{"formula": "Bi3SbS4Br4", "sg": "P1, No. 1", "case": "+2.4% biaxial strain in the (100) plane, other dimensions held", "xc": "HSE06+D3(BJ)", "calculated band gap [eV]": 2.06}
{"formula": "BSi2P", "sg": "I-42d, No. 122", "case": "-1.2% uniaxial strain along [100]", "xc": "r2SCAN meta-GGA", "volume [Å³ per atom]": 15.1}
{"formula": "Rb2AuH", "sg": "R-3m, No. 166", "xc": "DFT (PBEsol)", "energy of formation [eV per atom]": -0.10}
{"formula": "LaHgSi", "sg": "P63/mmc, No. 194", "xc": "HSE06 hybrid DFT", "energy of formation [eV per atom]": -0.63}